With vdW-DF2, we obtain for MnAuZn₂ (100) (No. 119) (8.0 Å thick film) (remark: doubtful: it includes the strain energy of another functional's geometry) a surface energy σ of 1.05 J/m^2.

Calculations on MnFe₂Al₃ (101) (No. 123) (5.4 Å thick film) with r2SCAN yield a surface energy σ of 1.94 J/m^2.

Calculations on Sc2Cu2In (P4/mbm) with r²SCAN+D3(BJ)+SOC yield an E_f of -0.44 eV per atom.

With PBEsol+DMFT, we obtain for Mg on the Na site in Na₄TcO₅ (No. 79) (1-in-12 replacement) a largest paramagnetic-state d-shell local moment at long times of 1.642 μB and a max. d-shell μ_inst of 2.143 μB.